{"formula": "La–Sc co-doped polar o-phase ZrO2 (Pca2_1) with La on 6.25% and Sc on 6.25% of cation sites, compensated by vacancies on 3.12% of O sites", "case": "stress-free, one quasi-random Zr28La2Sc2O62 cell, uniform polarization reversal with the polar and spacer layers swapping roles", "xc": "PBEsol", "remark": "not checked against measurements; a more distorted form of the stress-free polar phase is lower; includes an atom's hop to another site", "energy barrier for polarization reversal [meV per formula unit]": 20.3, "energy difference between the reversed and initial states at fixed dopant positions [meV per formula unit]": -0.8, "spontaneous polarisation along c, taken as half the switched charge [μC/cm²]": 43.3}
{"formula": "a-GaZnO (Ga:Zn = 1:2)", "case": "O atom (neighbours Ga at 1.83 Å (which has 4 O), Ga at 1.89 Å (3 O), Zn at 1.98 Å (4 O); 2.81 Å from the defect) at interstitial H (charge -1; as H on metal; nearest metals Ga at 1.6 Å, Zn at 2.9 Å, Zn at 3.1 Å, Ga at 3.2 Å and Zn at 3.4 Å)", "xc": "HSE06 ΔSCF on r2SCAN geometries", "remark": "not checked against measurements; a learned potential made the glass; usually not the lowest form at this charge; without the cell's charged background, about 0.2 eV higher per unit of positive charge", "XPS chemical shift ΔEb of the O 1s level relative to its mean in the defect-free film [eV]": 0.08}
{"formula": "alpha-quartz SiO2", "sg": "P3221", "case": "Ge on Si's site next to a vacancy of O, net spin 1 μB at charge +1 and 0 μB at charge 0, in a metastable form at charge 0", "xc": "HISS + one-dimensional multiphonon theory with HSE06 coupling", "remark": "one charge is never the lowest (negative U); such values missed their lab check badly, and real capture can be far faster", "direct non-radiative multiphonon capture cross-section for holes at 300 K, defect initially in charge state 0 [cm²]": 1e-24}
{"formula": "W", "sg": "Im-3m", "case": "step along [-111] on the (211) surface, unreconstructed, one layer high, from the vicinal (312) surface with terraces 6.7 Å wide", "xc": "PBEsol", "remark": "such dipoles came out smaller than the few measured ones", "step dipole moment per repeat unit (positive when it reduces the work function) [D]": -0.048}
{"formula": "hafnium carbide", "sg": "Fm-3m, No. 225", "case": "vacancy-assisted tin migration, on C's site, paired with a vacancy of C", "xc": "RPBE on r2SCAN geometries", "remark": "the same calculation in r2SCAN missed its lab check", "activation energy of diffusion at a fixed vacancy concentration [eV]": 3.14}
{"formula": "bare MgO(100) surface", "case": "ordered monolayer of the alcohol C8H18O (R-OH → RO* + H*, R = octyl, H* on a surface anion)", "xc": "optB88-vdW on rev-vdW-DF2 geometries", "remark": "this kind of calculation missed its lab check; at one density or more, protons moved, so the layer isn't quite the equation's product", "packing density with the lowest energy per molecule among 3.25, 3.79 and 4.55 [molecules/nm²]": 4.55}
{"formula": "monoclinic HfO2", "sg": "P21/c", "case": "Ca on Hf's site next to a vacancy of O, charge 0, on the O site with 3 Hf at 2.04 to 2.14 Å, atom: Hf with 6 O at 2.02 to 2.15 Å, 2.3 Å from the defect", "xc": "HSE06 ΔSCF on r2SCAN geometries", "remark": "such values missed their lab check, which had only other elements; the frozen core may make Hf's shifts 10 to 20% too large", "Hf 4f core-level binding energy shift from the defect-free crystal [eV]": 0.30}
{"formula": "reaction Pt(CH3)2(cod)(g) + 10 N2H4(g) → Pt(s) + 10 HCN(g) + 9 H2(g) + 10 NH3(g)", "case": "cod: 1,5-cyclooctadiene", "xc": "optB88-vdW//rev-vdW-DF2", "remark": "this method missed its lab check, putting depositions too far uphill", "reaction energy from total electronic energies [eV]": 2.27, "Gibbs reaction energy at 200 °C, all gases at 1 bar each [eV]": -13.20, "Gibbs reaction energy at 300 °C, all gases at 1 bar each [eV]": -15.79, "Gibbs reaction energy at 400 °C, all gases at 1 bar each [eV]": -18.42}